Task: estimate the PBEsol + Landauer transport result for interstitial C at the asymmetric 70° grain boundary (10 -6 -4 1)/(8 -6 -2 -9) in hcp Ru (site ranked 49 of 94 from the most stable by a learned potential, 0.99 solute atoms per nm²) (remark: the same calculation in r2SCAN missed its lab check on pure metals' clean boundaries).
Answer: solute-induced increase in specific grain boundary resistance 0.040 fΩ m², area-normalized resistance 0.803 fΩ m², average electron reflection coefficient, incident from the (10 -6 -4 1) grain 52.9 %, average electron reflection coefficient, incident from the (8 -6 -2 -9) grain 58.6 % and Landauer conductance divided by cross-sectional area 0.6947 ×10¹⁵ S/m²

Q: What does LAK + Landauer transport give for Cu at the [1-10]-tilt Σ3 (112) coherent twin boundary in body-centered cubic Mo (substitutional at Mo site, 2.74 solute atoms/nm²) (remark: the same calculation in r2SCAN missed its lab check on pure metals' clean boundaries; may not be converged)?
A: The solute-induced increase in specific grain boundary resistance is 0.144 fΩ m², the area-normalized resistance is 0.820 fΩ m², the electron reflection coefficient R (mean) is 48.6 % and the Landauer conductance divided by cross-sectional area is 0.5925 ×10¹⁵ S/m².

Task: estimate the r²SCAN + Landauer transport result for Si-doped Σ5 (310)[001] symmetric tilt grain boundary in fcc Cu (substitutional at Cu site, 2.47 solute atoms/nm²) (remark: this method missed its lab check on pure metals' clean boundaries; may not be converged).
Answer: solute-induced increase in specific grain boundary resistance 0.113 fΩ m², area-normalized resistance 0.266 fΩ m², electron reflection coefficient R (mean) 23.3 % and Landauer conductance divided by cross-sectional area 0.8776 ×10¹⁵ S/m²

Q: What does r²SCAN + Landauer transport give for the C54 TiSi<sub>2</sub> (113) twin boundary with P substituting for Ti (1.4 solutes/nm², a < b < c setting) (remark: this method missed its lab check on pure metals' clean boundaries; may not be converged)?
A: The solute-induced increase in specific grain boundary resistance is 0.51 fΩ m², the area-normalized resistance is 2.18 fΩ m², the electron reflection coefficient R (mean) is 56.7 % and the Landauer conductance divided by cross-sectional area is 0.2601 ×10¹⁵ S/m².

Q: What does PBEsol + Landauer transport give for W at the Σ5 (310)[001] symmetric tilt grain boundary in fcc Ir (substituting for Ir, 4.28 solute atoms per nm²) (remark: the same calculation in r2SCAN missed its lab check on pure metals' clean boundaries; may not be converged)?
A: The solute-induced increase in specific grain boundary resistance is 0.175 fΩ m², the area-normalized resistance is 0.959 fΩ m², the electron reflection coefficient R (mean) is 66.3 % and the Landauer conductance divided by cross-sectional area is 0.6921 ×10¹⁵ S/m².

Task: estimate the r²SCAN + Landauer transport result for Sc at the Σ5 (210)[001] symmetric tilt grain boundary in fcc Rh (substituting for Rh, 6.19 solute atoms per nm²) (remark: this method missed its lab check on pure metals' clean boundaries; may not be converged).
Answer: solute-induced increase in specific grain boundary resistance 0.357 fΩ m², area-normalized resistance 0.666 fΩ m², electron reflection coefficient R (mean) 61.1 % and Landauer conductance divided by cross-sectional area 0.9170 ×10¹⁵ S/m²

Task: estimate the r²SCAN + Landauer transport result for bcc W asymmetric Σ27 35.4° (1 -4 1)/(-11 -4 5) grain boundary with interstitial O (site ranked 1 of 88 by stability with a machine-learned interatomic potential (1 = most stable), 0.78 solute atoms/nm²) (remark: this method missed its lab check on pure metals' clean boundaries).
Answer: solute-induced increase in specific grain boundary resistance 0.083 fΩ m², area-normalized resistance 1.54 fΩ m², average electron reflection coefficient, incident from the (1 -4 1) grain 57.3 %, average electron reflection coefficient, incident from the (-11 -4 5) grain 56.3 % and Landauer conductance divided by cross-sectional area 0.3699 ×10¹⁵ S/m²

Q: What does PBEsol + Landauer transport give for S occupying the Al sublattice at the Σ9 (221)[1-10] symmetric tilt boundary of CsCl-structured RuAl (number of solute atoms per unit GB area = 1.25 nm⁻²) (remark: the same calculation in r2SCAN missed its lab check on pure metals' clean boundaries; may not be converged)?
A: The solute-induced increase in specific grain boundary resistance is 0.049 fΩ m², the area-normalized resistance is 0.868 fΩ m², the electron reflection coefficient R (mean) is 54.4 % and the Landauer conductance divided by cross-sectional area is 0.6273 ×10¹⁵ S/m².